{"formula": "ThMnPN", "sg": "P4/nmm, tetragonal", "xc": "r²SCAN+rVV10", "volumetric mass density [g/cm3]": 7.76, "cohesive energy [eV per atom]": 6.03}